First-principles data

According to r²SCAN, scandium aluminate (P6_3cm) has a modulus of rigidity of 112 GPa and an elastic modulus (E) of 284 GPa. As measured, ScAlO3 (perovskite, Pnma) has a shear modulus of 140 GPa (isotropic aggregate).
According to HSE06, BiNb3O9 (P2_1/m) has an E_form of -2.45 eV atom⁻¹.
At the r²SCAN level, magnesium ferrite (Cmcm) shows a computed smallest direct gap of 1.45 eV.
According to HSE06+D3, NaSn2I5 (Pbam) has an E_form of -0.72 eV atom⁻¹.
According to HSE06, CsSi17P3 (Pmmn) has a computed energy gap of 0.98 eV.
At the r2SCAN+rVV10 level, a (001)-oriented surface of CsIr2B2 (P4/mmm) shows a surface energy γ of 0.52 J m⁻².
At the r²SCAN level, Cs2Li2HfS4 (P4_2/mcm) shows a volume per atom of 28.8 A^3/atom.
According to r²SCAN, a (010)-oriented surface of HfV2N3 (Immm) has a workfunction of 2.61 eV.
At the r²SCAN level, LiMg4CoF12 (P2_1) shows a maximum local magnetic moment of 3.03 μB, a μ0M of 0.00 T and a ferromagnetic stabilization energy relative to the lowest competing magnetic order of -36 meV per magnetic atom.
According to r²SCAN, YGeNbO6 (P2_1/c) has a volume per atom of 11.6 A^3/atom.
According to r²SCAN, a (0001)-oriented surface of Bi3SeBr7 (P3m1) has a surface energy γ of 0.02 J m⁻².
According to a learned potential (on structures that it relaxed and DFT didn't), ordered Cu2Te2.5S0.5 (Pmmn) (ion: Cu, by: vacancy, directions: 1) has an Em(V_Cu) along the lowest-barrier path (MLIP) of 0.68 eV.